Simulation summary

DFT (PBEsol) gives a random distribution of rhodium vacancies in Rh1 Si1 in Pnma, No. 62 (Rh-site fraction 6%, overall site fraction 3.0/100) a minimum interatomic distance r_min for Rh-Rh pairs of 2.82 Å, a closest Rh···Si contact of 2.33 Å and a minimum interatomic distance r_min for Si-Si pairs of 2.50 Å.